Computed values

compound & case & functional & remark & result \\
\hline
Ir(111)-(2×2) with 0.25 ML of O in fcc sites & C atom (in C5H4N; bonded to H, N and C) of reacted pyridine (split into C5H4N (on Ir and O) and H (on Ir)), surface coverage 0.98 nm⁻² & r2SCAN ΔSCF on r2SCAN+rVV10 geometries & its lab check passed, but had no case like this; other products may be lower & C 1s binding energy (referenced to the Fermi level, calibrated to one measured line) 284.64 eV \\
clean Ru(0001) surface & C atom (bonded to H, O and C, and to Ru of the surface) of intact adsorbed benzaldehyde, surface coverage 0.99 nm⁻² & PBEsol ΔSCF on r2SCAN+rVV10 geometries & its lab check passed, but had no case like this & C 1s binding energy (referenced to the Fermi level, calibrated to one measured line) 285.15 eV \\
amorphous HfO2 with 6.7 OH per nm² & C atom (bonded to 3 H and Al; C-Al 1.96 Å) of intact adsorbed AlMe2Cl, coverage 0.84 per nm² & HSE06 ΔSCF on r2SCAN+rVV10 geometries & its lab check passed, but had no case like this; one small patch, and a learned potential made the glass & C 1s BE (vs. E_vac of the adsorbate-free surface, one-point calibration to experiment) 287.59 eV \\
distorted cubic TaN(100) without adsorbates & C atom (in C5H7O; bonded to O and 2 C) of reacted acetylacetone (enol) (split into C5H7O (on Ta) and OH (on Ta)), surface coverage 0.65 nm⁻² & r2SCAN ΔSCF on r2SCAN+rVV10 geometries & its lab check passed, but had no case like this; the thin slab distorts; the surface is metastable, as it has a lower form; the slab is probably too thin, so it may be 0.4 eV off; other products may be lower & C 1s binding energy (referenced to the Fermi level, calibrated to one measured line) 285.12 eV \\
pristine NiAl(110) & C atom (bonded to 2 H and 2 C) of intact adsorbed EtCOOH, surface coverage 1.08 nm⁻² & PBEsol ΔSCF on r2SCAN+rVV10 geometries & its lab check passed, but had no case like this; the hole is probably overscreened in this small cell; a charge-transfer final state, so the main line may lie higher & C 1s binding energy (referenced to the Fermi level, calibrated to one measured line) 286.33 eV \\
OH-terminated α-cristobalite SiO2(101) bearing 4.9 single Si–OH groups per square nanometer & C atom (in C4H11O2Si; bonded to 2 H and 2 C) of the adsorbed product of the step O-Si(nPr)(OMe)2* + H2O → O-Si(nPr)(OH)(OMe)* + MeOH (earlier: Si(nPr)(OMe)3 binds at O-H and loses OMe as MeOH), surface coverage 0.61 nm⁻² & HSE06 ΔSCF on r2SCAN+rVV10 geometries & its lab check passed, but had no case like this; the product may have lower forms & C 1s BE (vs. E_vac of the adsorbate-free surface, one-point calibration to experiment) 290.42 eV \\
β-Si3N4(0001) (6.0 NH2/nm², 6.0 NH/nm²) & C atom (bonded to O and 2 C, and to N of the surface) of intact adsorbed hexafluoroacetylacetone (enol), surface coverage 0.67 nm⁻² & r2SCAN ΔSCF on r2SCAN+rVV10 geometries & its lab check passed, but had no case like this; at best metastable, as a reacted form is lower & C 1s BE (vs. E_vac of the adsorbate-free surface, one-point calibration to experiment) 292.02 eV \\
clean α-Al2O3(0001) surface & C atom (in C4H12NSi; bonded to 3 H and Si; C-Si 1.86 Å) of the adsorbed product of the step SiMe2(NMe2)2 → SiMe2(NMe2)* + NMe2*, surface coverage 0.73 nm⁻² & HSE06 ΔSCF on r2SCAN+rVV10 geometries & its lab check passed, but had no case like this; the product may have lower forms & C 1s BE (vs. E_vac of the adsorbate-free surface, one-point calibration to experiment) 289.09 eV \\
chlorine-passivated Si(100)-2×1 surface with a single Cl on every dimer atom & C atom (in C2H6Ga; bonded to 3 H and Ga; one of 2 alike) of reacted GaMe3 (split into C2H6ClGa (with Cl from the slab, with no bond to the surface) and CH3 (on Si)), surface coverage 0.85 nm⁻² & r2SCAN ΔSCF on r2SCAN+rVV10 geometries & its lab check passed, but had no case like this; other products may be lower & C 1s BE (vs. E_vac of the adsorbate-free surface, one-point calibration to experiment) 289.20 eV \\
pristine RuAl(110) & C atom (in C14H17Ru; bonded to H, 2 C and Ru; one of 4 alike) of reacted Ru(EtCp)2 (split into C14H17Ru (on Al and Ru) and H (on Ru)), surface coverage 1.00 nm⁻² & r2SCAN ΔSCF on r2SCAN+rVV10 geometries & its lab check passed, but had no case like this; other products may be lower & C 1s binding energy (referenced to the Fermi level, calibrated to one measured line) 284.05 eV \\
bare TiN(100) & C atom (bonded to 3 H and Si; one of 3 alike) of intact adsorbed SiMe3(OEt), coverage 0.86 per nm² & PBEsol ΔSCF on r2SCAN+rVV10 geometries & its lab check passed, but had no case like this; the hole is probably overscreened in this small cell & C 1s binding energy (referenced to the Fermi level, calibrated to one measured line) 285.58 eV \\
gaseous (benzene)(1,3-cyclohexadiene)ruthenium (Ru(C6H6)(chd)) & C atom (bonded to 2 H and 2 C; one of 2 alike), one molecule in free space & PBEsol ΔSCF on r2SCAN+rVV10 geometries & its lab check passed, but lacked some of these elements & E_B(C 1s) (E_vac = 0, calibrated to one experimental line) 289.85 eV; C 1s CLS relative to C coordinated to 4 H in an isolated CH4 molecule -0.99 eV \\
gaseous (bis(trimethylsilyl)amido)diethylindium (InEt2(hmds)) & C atom (bonded to 2 H, C and In; one of 2 alike), one molecule in free space & PBEsol ΔSCF on r2SCAN+rVV10 geometries & its lab check passed, but lacked some of these elements & E_B(C 1s) (E_vac = 0, calibrated to one experimental line) 289.58 eV; C 1s CLS relative to C coordinated to 4 H in an isolated CH4 molecule -1.26 eV \\
clean W(110) surface & C atom (in C6H6N; bonded to H and 2 C, and to W of the surface; C-C 1.46 to 1.47 Å, C-surface W 2.18 Å; one of 3 alike) of the adsorbed product of the step aniline → NHPh* + H* (aniline dissociates at a bond to H), surface coverage 0.88 nm⁻² & RPBE ΔSCF on r2SCAN+rVV10 geometries & its lab check passed, but had no case like this; the product may have lower forms & C 1s binding energy (referenced to the Fermi level, calibrated to one measured line) 283.96 eV \\
0.5 ML O(3-fold hollow)/Mo(110)-(2×1) & C atom (bonded to 2 H, C and Al, and to Mo of the surface) of intact adsorbed AlEt3, surface coverage 0.89 nm⁻² & r2SCAN ΔSCF on r2SCAN+rVV10 geometries & its lab check passed, but had no case like this; at best metastable, as a reacted form is lower & C 1s binding energy (referenced to the Fermi level, calibrated to one measured line) 283.22 eV \\
clean C54 TiSi2(001) surface & C atom (bonded to H and 2 C; one of 5 alike) of intact adsorbed aniline, surface coverage 0.64 nm⁻² & RPBE ΔSCF on r2SCAN+rVV10 geometries & its lab check passed, but had no case like this; the thin slab distorts; the surface is metastable, as it has a lower form; a bond of the surface opens & C 1s binding energy (referenced to the Fermi level, calibrated to one measured line) 284.67 eV \\
gaseous tetraisopropoxotitanium (Ti(OiPr)4) & C atom (bonded to 3 H and C; one of 8 alike), isolated molecule & r2SCAN ΔSCF on r2SCAN+rVV10 geometries & - & E_B(C 1s) (E_vac = 0, calibrated to one experimental line) 290.14 eV; C 1s CLS relative to C coordinated to 4 H in an isolated CH4 molecule -0.70 eV; C 1s BE shift, initial-state part (reference: C bonded to 4 H in gas-phase CH4) 0.18 eV; final-state contribution to the C 1s core-level shift relative to C bonded to 4 H in gas-phase CH4 -0.88 eV \\
amorphous InGaZnO4 with 6.9 OH per nm² & C atom (bonded to H and 2 C, and to In of the surface) of intact adsorbed MgCp2, coverage 0.86 per nm² & HSE06 ΔSCF on r2SCAN+rVV10 geometries & its lab check passed, but had no case like this; one small patch, and a learned potential made the glass; the surface is metastable, as it has a lower form; partly dissociated, with a bond stretched by over 18%; a bond of the surface opens & C 1s BE (vs. E_vac of the adsorbate-free surface, one-point calibration to experiment) 289.08 eV \\
gaseous (tert-butylimido)tris(dimethylamido)tantalum (Ta(NtBu)(NMe2)3) & C atom (bonded to N and 3 C), one molecule in free space & r2SCAN ΔSCF on r2SCAN+rVV10 geometries & its lab check passed, but lacked some of these elements & E_B(C 1s) (E_vac = 0, calibrated to one experimental line) 290.89 eV; C 1s CLS relative to C coordinated to 4 H in an isolated CH4 molecule 0.05 eV; C 1s BE shift, initial-state part (reference: C bonded to 4 H in gas-phase CH4) 1.50 eV; final-state contribution to the C 1s core-level shift relative to C bonded to 4 H in gas-phase CH4 -1.45 eV \\
clean Cu(111) surface & C atom (in C2H6Si; bonded to 3 H and Si; one of 2 alike) of the adsorbed product of the step SiMe3* → SiMe2* + Me* (earlier: SiMe3(NMe2) dissociates at its bond to NMe2), surface coverage 1.14 nm⁻² & r2SCAN ΔSCF on r2SCAN+rVV10 geometries & its lab check passed, but had no case like this; the product may have lower forms & C 1s binding energy (referenced to the Fermi level, calibrated to one measured line) 283.91 eV \\
bare NiSi(010), in the setting Pnma, whose b is the shortest axis & C atom (in C3H5O; bonded to 2 H and 2 C) of reacted EtCOOH (split into C3H5O (on Ni and Si) and OH (on Si)), coverage 0.89 per nm² & RPBE ΔSCF on r2SCAN+rVV10 geometries & its lab check passed, but had no case like this; the thin slab distorts; the surface is metastable, as it has a lower form; other products may be lower & C 1s binding energy (referenced to the Fermi level, calibrated to one measured line) 284.40 eV \\
clean Rh(111) surface & C atom (in C10H10Co2O4; bonded to O and Co, and to Rh of the surface) of reacted dicobalt hexacarbonyl tert-butylacetylene (split into C10H10Co2O4 (on Rh) and 2 × CO (on Rh)), surface coverage 1.01 nm⁻² & RPBE ΔSCF on r2SCAN+rVV10 geometries & its lab check passed, but had no case like this; other products may be lower & C 1s binding energy (referenced to the Fermi level, calibrated to one measured line) 285.33 eV \\